{"formula": "Ta3B2", "sg": "P4/mbm", "case": "Hf substituting for Ta (12-fold site), 1 in 24", "xc": "r2SCAN meta-GGA", "a-axis lattice constant [angstrom]": 6.192, "c [angstrom]": 3.292, "⟨dNN⟩ (dopant site, 12-fold coordination) [angstrom]": 2.735, "change in cell volume per atom [%]": 0.505}
{"formula": "In2Al5As7", "sg": "R3m", "case": "Pb substituting for In (site 1 of 2), 1 in 6", "xc": "r2SCAN+rVV10", "remark": "doubtful: it includes the strain energy of another functional's geometry", "substitution energy E_sub [eV]": 1.71}
{"formula": "Al₄Ni₃Ru₂Ti", "sg": "#99", "case": "(110) slab, 8.4 Å film", "xc": "r2SCAN meta-GGA", "surface energy γ [J m⁻²]": 2.01}
{"formula": "MgWO4", "sg": "I41/a", "xc": "MACE-MPA-0 (machine-learned potential)", "largest normal-mode wavenumber at the simulation cell's Brillouin-zone center [cm⁻¹]": 833.7}
{"formula": "MoNi2", "sg": "Cmcm", "xc": "r2SCAN meta-GGA", "formation enthalpy [eV/atom]": -0.05}
{"formula": "GaInTe", "sg": "#156", "case": "(112̄0) slab, 6.2 Å film", "xc": "HSE06 hybrid DFT", "remark": "doubtful: it includes the strain energy of another functional's geometry", "surface energy γ [J m⁻²]": 0.20}
{"formula": "MnMg₃N₃", "sg": "#63", "case": "neutral Mn monovacancy (VMn), 28-atom cell", "xc": "r2SCAN meta-GGA", "average outward breathing displacement of the defect's nearest neighbours [angstrom]": 0.203, "largest displacement of a host atom [angstrom]": 0.671}
{"formula": "Pb₂RuNaO₆", "sg": "#14", "xc": "DFT (PBEsol)", "magnetic moment [μB per atom]": 0.10}